With HSE06, we obtain for the neutral V_Zr defect (site 2 of 4) in HfZr4TiN6 [P3m1] (36-atom cell, from the pure elements) (remark: doubtful: it includes the strain energy of another functional's geometry) a formation energy of 3.10 eV.
Calculations on the neutral V_In defect in Mg2Rh3In [Cmmm] (54-atom cell, from the pure elements) with r2SCAN yield a formation energy of 4.06 eV.
Calculations on the neutral Nb_Al defect (next to 6 Al and 6 Ti) in TiNbAlN [P-6m2] (32-atom cell, from the pure elements) with PET-OMat-S (machine-learned potential) yield a formation energy of 0.93 eV.
Calculations on a neutral Zn vacancy (site 2 of 2) in ScZn2SbO6 [R3] (40-atom cell, from the pure elements) with MS1 (remark: doubtful: it includes the strain energy of another functional's geometry) yield a formation energy of 5.27 eV.